Computed values

DFT (PBEsol) gives the band of the antisymmetric N-H stretch of weakly hydrogen-bonded NH2 bonded to Ga (the higher in wavenumber of 2 such; 3 modes per cell) on GaN(0001) with a full mixed monolayer on the first-layer Ga atoms (75% NH2, 25% NH3) (cell area 1.0 nm²) (remark: not checked against measurements; the slab has an unscreened polarization field; rough, from few k-points) an in-plane infrared intensity I_x + I_y per cell of 260 km/mol.
DFT (PBEsol) predicts that the band of the Al-O stretch of OH bonded to two Al (mixed with the motion of the slab's own bonds; 3 modes per cell) at the reacting site after the step O-H* + HfI4 → O-HfI3* + HI on hydroxylated α-Al2O3(0001), with 15.3 bridging OH per nm² (1.4 nm² cell) (remark: not checked against measurements; the product may have lower forms; less sure, as it couples to atoms that were held; rough, from few k-points) has an in-plane infrared intensity I_x + I_y per cell of 410 km/mol.
DFT (PBEsol) predicts that the band of the Si-O stretch of OH bonded to Si (mixed with the motion of the slab's own bonds; 2 modes per cell) at the reacting site after the step O-H* + O-SiMe2(NMe2)* → (O)2SiMe2* + HNMe2 (earlier: SiMe2(NMe2)2 binds at O-H and loses NMe2 as HNMe2) on amorphous SiO2 with 4.1 OH/nm² (cell area 1.5 nm²) (remark: not checked against measurements; one small patch, and a learned potential made the glass; the product may have lower forms) has a surface-normal component of the infrared intensity per cell of 70 km/mol.
DFT (PBEsol) predicts that the band of the O-H stretch of hydrogen-bonded OH bonded to two Hf (the lower in wavenumber of 2 such; one mode per cell) on amorphous HfO2 with 6.7 OH per nm² (1.2 nm² cell) (remark: not checked against measurements; one small patch, and a learned potential made the glass; rough, from few k-points) has an in-plane infrared intensity I_x + I_y per cell of 1000 km/mol.
rev-vdW-DF2 gives the band of the Si-H stretch of SiH bonded to three Si (one mode per cell) at the reacting site before the step SbH3(g) → SbH2* + H* (at two bonded surface atoms (bare Si and bare Si)) on otherwise H-terminated Si(110) (cell area 1.3 nm²) (remark: not checked against measurements) a surface-normal component of the infrared intensity per cell of 8.2 km/mol.
DFT (PBEsol) predicts that the band of the C-H stretch of CH3 bonded to N (the higher in wavenumber of 2 such; 2 modes per cell) at the reacting site after the step N-H* + SiMe2(NMe2)2 → N-SiMe2(NMe2)* + HNMe2 on β-Si3N4(0001) functionalized with NH2 at 6.0/nm² and NH at 6.0/nm² (cell area 1.5 nm²) (remark: not checked against measurements; the product may have lower forms) has a surface-normal component of the infrared intensity per cell of 6.1 km/mol.
r2SCAN+rVV10 predicts that the band of the Al-N stretch of NH2 bonded to Al and Hf (one mode per cell) at the reacting site after the step N-H* + Hf(NEtMe)4 → N-Hf(NEtMe)3* + HNEtMe on AlN(10-10), with one NH2 on each top Al and one H on each top N (0.9 nm² cell) (remark: not checked against measurements; noisy force constants; the product may have lower forms) has a surface-normal component of the infrared intensity per cell of 12 km/mol.
rev-vdW-DF2 gives the band of the Si-H stretch of SiH bonded to three C (the lower in wavenumber of 2 such; 2 modes per cell) at the reacting site after the step Si-H* + HfCl4 → Si-HfCl3* + HCl on 4H-SiC(0001) surface with each topmost Si atom terminated by one H (cell area 1.0 nm²) (remark: not checked against measurements; the product may have lower forms) a surface-normal component of the infrared intensity per cell of 110 km/mol.